Simulation summary

- gaseous SnMe3(GeH3), name: (germyl)trimethyltin: binary-encounter-Bethe (BEB) theory on Hartree-Fock orbitals with an ωB97M-V threshold (remark: not checked against measurements) total electron-impact ionization cross section at 10 eV 0.210 Å², total electron-impact ionization cross section at 12 eV 1.01 Å², total electron-impact ionization cross section at 15 eV 2.95 Å², total electron-impact ionization cross section at 20 eV 7.36 Å², total electron-impact ionization cross section at 30 eV 13.1 Å², total electron-impact ionization cross section at 50 eV 17.1 Å²